Simulation summary

W5Nb4Ta12NaSe2 (space group No. 123); r2SCAN; shear modulus of elasticity: 50 GPa; Young's modulus E: 136 GPa
Cs2TeBr2F4 (space group P-1); r2SCAN; shear modulus of elasticity: 3 GPa; Young's modulus E: 8 GPa
LiRbCsPO4 (space group No. 62); r2SCAN; shear modulus of elasticity: 15 GPa; Young's modulus E: 39 GPa
MgLi2B4C4 (space group No. 12); r²SCAN+rVV10; shear modulus of elasticity: 122 GPa; Young's modulus E: 293 GPa
gallium vanadium oxide (GaV3O8) (space group No. 8); r²SCAN+U+rVV10; shear modulus of elasticity: 65 GPa; Young's modulus E: 171 GPa
sodium magnesium indium telluride (NaMg2InTe4) (space group No. 121); r²SCAN+rVV10; shear modulus of elasticity: 9 GPa; Young's modulus E: 24 GPa
Zn4PNCl2 (space group No. 121); r²SCAN+rVV10; shear modulus of elasticity: 27 GPa; Young's modulus E: 71 GPa
magnesium niobium vanadium fluoride (Mg13NbV6F40) (space group No. 47); r²SCAN+U; shear modulus of elasticity: 37 GPa; Young's modulus E: 100 GPa
KTeO3 (space group No. 225); r²SCAN+rVV10; shear modulus of elasticity: 90 GPa; Young's modulus E: 225 GPa
rhenium germanide (ReGe2) (space group No. 139); r2SCAN; shear modulus of elasticity: 97 GPa; Young's modulus E: 248 GPa
silver niobium selenide (AgNb2Se4) (space group No. 64); r2SCAN; shear modulus of elasticity: 22 GPa; Young's modulus E: 59 GPa
intermetallic NaBa2La2Zn12 (space group No. 139); r2SCAN; shear modulus of elasticity: 16 GPa; Young's modulus E: 41 GPa
tungsten carbide (W18C19) (space group No. 174); r2SCAN; shear modulus of elasticity: 250 GPa; Young's modulus E: 607 GPa
intermetallic Ba2La2Bi3 (space group No. 198); r²SCAN+rVV10; shear modulus of elasticity: 18 GPa; Young's modulus E: 46 GPa
TaZrSi2PS (space group No. 11); r2SCAN; shear modulus of elasticity: 88 GPa; Young's modulus E: 218 GPa
ruthenium cadmium arsenide (RuCd7As16) (space group No. 23); r²SCAN+rVV10; shear modulus of elasticity: 20 GPa; Young's modulus E: 53 GPa
scandium titanium tantalum carbide (Sc4TiTaC5) (space group No. 5); r2SCAN; shear modulus of elasticity: 123 GPa; Young's modulus E: 293 GPa
VGaAl2 (space group I-4m2); r²SCAN+rVV10; shear modulus of elasticity: 109 GPa; Young's modulus E: 258 GPa
Th3Sb2Te (space group No. 71); r2SCAN; shear modulus of elasticity: 28 GPa; Young's modulus E: 75 GPa
IrPtSrKO6 (space group No. 11); r2SCAN; shear modulus of elasticity: 24 GPa; Young's modulus E: 63 GPa
Pb3Se2S (space group Pnma); r²SCAN+rVV10; shear modulus of elasticity: 31 GPa; Young's modulus E: 79 GPa
Al3Be2As3Te2 (space group No. 44); r2SCAN; shear modulus of elasticity: 44 GPa; Young's modulus E: 108 GPa
zinc aluminum tin arsenide (ZnAl2SnAs4) (space group No. 82); r2SCAN; shear modulus of elasticity: 40 GPa; Young's modulus E: 101 GPa
Ra5PS3 (space group No. 8); r²SCAN+rVV10; shear modulus of elasticity: 18 GPa; Young's modulus E: 44 GPa
Cd(NH3)2Cl2 (space group C2/m); r²SCAN+rVV10; shear modulus of elasticity: 11 GPa; Young's modulus E: 28 GPa
Sc5Te4Se4 (space group No. 2); r2SCAN; shear modulus of elasticity: 19 GPa; Young's modulus E: 48 GPa
Pb2AcIClF5 (space group C2); r²SCAN+rVV10; shear modulus of elasticity: 21 GPa; Young's modulus E: 55 GPa
HfVP3O12 (space group No. 148); r2SCAN; shear modulus of elasticity: 44 GPa; Young's modulus E: 106 GPa
rubidium manganese germanide (RbMn7Ge2) (space group No. 63); r2SCAN; shear modulus of elasticity: 23 GPa; Young's modulus E: 55 GPa
iron nickel gallium antimonide (FeNi15Ga2Sb2) (space group No. 166); r2SCAN; shear modulus of elasticity: 91 GPa; Young's modulus E: 237 GPa
Be2TeSe (space group No. 33); r2SCAN; shear modulus of elasticity: 49 GPa; Young's modulus E: 118 GPa
YRh2 (space group P63/mmc); r2SCAN; shear modulus of elasticity: 55 GPa; Young's modulus E: 149 GPa